Calculated properties

| crystal | space group | case | functional | remark | result |
|---|---|---|---|---|---|
| monoclinic ZrO2 | P21/c | As on O's site, on the O site with 3 Zr neighbours at a mean 2.09 Å, net spin 1 μB at charge +6 and 0 μB at charge +5, in a metastable form at charge +6 | HISS | it has rearranged away from the named sites; one charge is never the lowest (negative U); an unsure charge correction; the host itself traps this carrier about as well; this method missed its lab check | (+6/+5) transition level above the valence band 0.44 eV; (+6/+5) transition level below the conduction band 5.69 eV |
| HfO2 | Pca21 | N on O's site next to N on O's site, in its lowest form at each charge | DD-r2SCAN | the spin is unsure; a doubtful electronic state; not checked against measurements | (+2/+1) double donor level above the valence band 2.58 eV; pressure coefficient of the (+2/+1) charge transition level with respect to the valence band edge -9 meV/GPa; pressure dependence of the (+2/+1) level depth below E_C, d(E_C − E_T)/dP 21 meV/GPa |
| 4H-SiC | P63mc | Cl on C's site next to Ga on Si's site, in its lowest form at each charge | DD-r2SCAN | not checked against measurements | (+1/0) donor level above the valence band 2.63 eV; pressure coefficient of the (+1/0) charge transition level with respect to the valence band edge 5 meV/GPa; pressure dependence of the (+1/0) level depth below E_C, d(E_C − E_T)/dP -2 meV/GPa |
| wurtzite AlN | P63mc | Ga on Al's site next to a vacancy of N, net spin 1 μB at charge +2 and 0 μB at charge +1 | DFT-r2SCAN | this method missed its lab check | (+2/+1) double donor level above the valence band 0.31 eV; (+2/+1) double donor level below the conduction band 4.59 eV |
| Si (silicon) | - | Au–Te complex (Au(Si)–Te(Si)), energetically preferred configuration in each charge state | DFT-HSE06 | - | (0/-1) acceptor level above the valence band 0.93 eV; pressure coefficient of the (0/-1) charge transition level with respect to the valence band edge -2 meV/GPa; pressure dependence of the (0/-1) level depth below E_C, d(E_C − E_T)/dP -16 meV/GPa |